DFT results

Crystal & Symmetry & System & Theory & Shortest F-Cu distance [Å] & Displacement of F off the lattice site [Å] \\
\hline
Cu & No. 225 & Ru-F complex formed by replacing two Cu atoms with one Ru and one F, 108-site supercell, 4.34 Å apart, on lattice sites 4.37 Å apart, sharing 1 host neighbour & r2SCAN & 2.23 & 0.40 \\